| Crystal | Space group | Case | Theory | Remark | Result | measured |
|---|---|---|---|---|---|---|
| Sn2K2O3 | I213 | neutral v_O center, 28-atom cell, from the pure elements | WC | doubtful: it includes the strain energy of another functional's geometry | defect formation energy 4.0 eV | - |
| 1T-HfSe2 | P-3m1 | isolated sheet, 2 layers | PBE+D3(BJ) | - | ionisation energy 5.4 eV | - |
| (11-20) Mg3HgS2Te2 surface | P3m1 | 8.6 Å film | PBEsol | - | E_surf 0.3 J m⁻² | - |
| Li4AgNa3S4 | P-43m | - | HSE06 | - | calculated energy gap 3.3 eV | - |
| Si6Ge5Sn | P1 | neutral v_Si center (site 4 of 6), 24-atom cell | r2SCAN | - | average nearest-neighbor outward relaxation at the defect site -0.588 angstrom; maximum atomic displacement in the host lattice 2.191 angstrom | - |
| bcc Ba | - | - | LDA | - | B_0 10 GPa | bulk modulus = 9.6 GPa (bcc) |
| Pd2Si | Fm-3m | - | revTPSS | doubtful: the average over energy may be far from the value at the Fermi level itself, and can even change the other way | N(E) within ~0.4 eV of E_F 0.440 states/eV per atom | - |
| K2TaBiO6 | Fm-3m | - | SevenNet-l3i5 (machine-learned potential) | - | Hill-averaged shear modulus G_H 86.45 GPa; Young's modulus (Voigt–Reuss–Hill average) 211.1 GPa; highest phonon frequency at q = 0 for the cell used in the calculation 805.6 cm-1; Poisson's ratio (Hill) 0.221; polycrystalline longitudinal elastic wave velocity v_l 6.023 km s⁻¹; isotropic aggregate V_S 3.604 km s⁻¹ | - |
| Pb2Ag3Y3Si | P-62m | - | PET-MAD-S 1.6 (machine-learned potential) | - | B_0 77 GPa | - |
| ordered SnS0.5Se1.5 | P21/m | - | rev-vdW-DF2 | - | calculated largest spacing between adjacent energy levels near the Fermi level 0.469 eV; calculated ε(lowest unoccupied) − ε(highest occupied) 0.469 eV | - |
| MoP2 | Cmc21 | (010) surface, 11.1 Å film | PET-OMAD-S (machine-learned potential) | - | E_surf 1.4 J m⁻² | - |
| příbramite (CuSbSe2) | Pnma | (010)-oriented surface, 10.1 Å film | PBE | - | E_surf 0.2 J m⁻² | - |
| (101) L10 AlTi surface | - | 11.5 Å film | PBEsol | - | calculated energy gap 0.0 eV | bulk AlTi (phase not stated): band gap = 0 eV (metallic, no gap) |
| ZrTi3O8 | Cmmm | (100) surface, 9.9 Å film | PBE0 | - | ionisation energy 8.8 eV | - |
| (010) Pd2Ir surface | Cmmm | 5.8 Å film | PBEsol | - | mean nearest-neighbour distance 2.673 angstrom; film thickness t from the outermost nuclear positions 3.950 angstrom; minimum nearest-neighbour distance 2.645 angstrom | - |
| Zr2Se3Te | Cm | - | PBE | doubtful | N(E) within ~0.2 eV of E_F 0.146 states/eV per atom | - |